Computed values

Ca₂Ni₃As₄ in P4mm was studied in r2SCAN meta-GGA, where its heat of formation equals -0.7 eV atom⁻¹.
Within HSEsol, MgCd₂WO₆ in R3 is found to have a heat of formation of -1.9 eV atom⁻¹.
La3W2N7 in Fmm2 was studied in r2SCANh, where its heat of formation equals -1.3 eV atom⁻¹.
YNi₃P₂ in P6/mmm was studied in r2SCAN meta-GGA, where its heat of formation equals -0.8 eV atom⁻¹.
Within HSEsol, olivine-type Mg₂SnS₄ is found to have a heat of formation of -1.1 eV atom⁻¹.
Within r2SCAN meta-GGA, YMnIn in P6̄2m is found to have a heat of formation of -0.4 eV atom⁻¹.
Within r2SCAN meta-GGA, Ba₃Mn₄As₂P₄ in Pmm2 is found to have a heat of formation of -1.0 eV atom⁻¹.
CrNi₄Cu₂Si in I4/mmm was studied in DFT (PBE), where its heat of formation equals -0.1 eV atom⁻¹.
Within r2SCAN meta-GGA, Mn₃Ge₂ in C2/m is found to have a heat of formation of 0.0 eV atom⁻¹.
Within r2SCAN meta-GGA, SrMgTiO4 in P2/c is found to have a heat of formation of -3.2 eV atom⁻¹.
Within r2SCAN+rVV10, KAlSi₂S₆ in P1 is found to have a heat of formation of -1.1 eV atom⁻¹.
AcCl₂F in P6₃/mmc was studied in optB86b-vdW, where its heat of formation equals -3.3 eV atom⁻¹.
Within r2SCAN meta-GGA, FeRhO₂(OH)₂ in P2₁/c is found to have a heat of formation of -1.2 eV atom⁻¹.
Within r2SCAN+U, Na₃Cr₄O₁₂ in R3 is found to have a heat of formation of -1.9 eV atom⁻¹.
AgSn₃SbTe₅ in R3m was studied in r2SCAN+rVV10, where its heat of formation equals -0.2 eV atom⁻¹.
CdB₂O₄ in Ama2 was studied in r2SCAN meta-GGA, where its heat of formation equals -2.2 eV atom⁻¹.
Cs₂GdInSe₄ in I4̄2m was studied in r2SCAN+rVV10, where its heat of formation equals -1.5 eV atom⁻¹.
TbMgZn in P6̄2m was studied in DFT (PBE), where its heat of formation equals -0.3 eV atom⁻¹.
Within r2SCAN+rVV10, YScSe3 in Pnma is found to have a heat of formation of -2.1 eV atom⁻¹.
Within DFT (PBE), GdOsB₂ in Pnma is found to have a heat of formation of -0.5 eV atom⁻¹.
Within r2SCAN meta-GGA, CrNiGe in Pnma is found to have a heat of formation of -0.2 eV atom⁻¹.
Within r2SCAN meta-GGA, YbOsB₄ in Cmmm is found to have a heat of formation of -0.6 eV atom⁻¹.
Within DFT (PBE), TmNiB2 in Pnma is found to have a heat of formation of -0.5 eV atom⁻¹.
Sr₂MnO₃(OH) in P2₁ was studied in r2SCAN+U, where its heat of formation equals -2.5 eV atom⁻¹.
Within r2SCAN meta-GGA, BaRh5Ge2Sb in Cmcm is found to have a heat of formation of -0.6 eV atom⁻¹.
Within r2SCAN meta-GGA, NiBeSi in Pnma is found to have a heat of formation of -0.3 eV atom⁻¹.
Within DFT (PBEsol), RbSmTe₂ in R3̄m is found to have a heat of formation of -1.4 eV atom⁻¹.
Within r2SCAN+U, SrCa4O5 in R-3m is found to have a heat of formation of -3.2 eV atom⁻¹.
Fe₄O₅F in P1 was studied in r2SCAN+U, where its heat of formation equals -1.8 eV atom⁻¹.
Within HSE06 hybrid DFT, Li₂CaGe in Pmmn is found to have a heat of formation of -0.5 eV atom⁻¹.
MoNiP₈ in P3̄1c was studied in DFT (PBE), where its heat of formation equals -0.3 eV atom⁻¹.
Within r2SCAN+rVV10, CsSn₂Br₅ in I4/mcm is found to have a heat of formation of -1.2 eV atom⁻¹.